| compound | space group | system | method | remark | result |
|---|---|---|---|---|---|
| Pb$_{4}$Hf$_{3}$TeO$_{13}$ | R3m, #160 | (10$\bar{1}$1)-oriented surface | r2SCAN | may be polar | γ$_{surf}$ 1.02 J/m^2 |
| chalcopyrite copper aluminum diselenide | - | carriers: holes | a thermal average over PBEsol's bands (fitted to HSE06's, with spin-orbit coupling) | - | m*$_{h}$,cond (HSE06 bands) 0.839 m₀ |
| Sn$_{5}$Se$_{6}$ | C2/m, #12 | - | r²SCAN+rVV10 | - | shear modulus of elasticity 21 GPa; Young's modulus of elasticity 55 GPa |
| defect chalcopyrite manganese thiogallate | - | (121)-oriented surface | r2SCAN | - | γ$_{surf}$ 0.59 J/m^2 |
| Mn5Co6As | Cmmm | - | r2SCAN | - | ΔE$_{f}$ -0.17 eV/atom |
| HfOs$_{2}$ | I4$_{1}$/amd, #141 | - | r²SCAN+rVV10 | - | spin polarization of the current (negative for minority spin) 0.00 %; root mean square Fermi velocity 4.26 10⁵ m/s; ħω_p (minimum over directions) 3.63 eV; resistivity × mean free path (ρλ) 7.9 10⁻¹⁶ Ω m²; ρλ figure of merit along the optimum axis 6.2 10⁻¹⁶ Ω m²; ρλ along the worst axis 17.4 10⁻¹⁶ Ω m² |
| DyO(NO$_{3}$) | Aem2, #39 | (100)-oriented surface | r2SCAN | - | γ$_{surf}$ 0.03 J/m^2 |
| ordered BiSbTe$_{1.5}$Se$_{1.5}$ | R3m, #160 | - | strained cells' stresses (r²SCAN+rVV10) | - | longitudinal modulus used as AMSET input 59 GPa |